First-principles data

With DFT-r2SCAN, we obtain for SrLa2Zn2Ga2 (R-3m) a principal EFG component V_zz at the Sr site of -2.34 ×10²¹ V/m², a η of the EFG at Sr of 0.00, an absolute value of eQV_zz/h at the strontium nucleus of 17.3 MHz, a highest pure quadrupole resonance frequency of strontium of 2.88 MHz, a principal EFG component V_zz at the La site of 2.54 ×10²¹ V/m² and a η of the EFG at La of 0.00.
With DFT-r2SCAN, we obtain for Hf3Zr3GaBi2 (P-62m) a real relative permittivity (n² − k²) at 633 nm of 1.0 and an imaginary part of the dielectric constant at a wavelength of 633 nm of 25.
With DFT-r2SCAN, we obtain for FeCo3Si4 (No. 146) a bulk resistivity times mean free path along the axis where the product is largest of 284 ×10⁻¹⁶ Ω m².
Calculations on ordered AgTe0.5S1.5 (No. 9) with DFT-r2SCAN yield a hole effective mass along b of 1.4 m_0, a m_h* along a of 1.4 m_0 and an effective hole mass along the ab-plane normal of 5.0 m_0.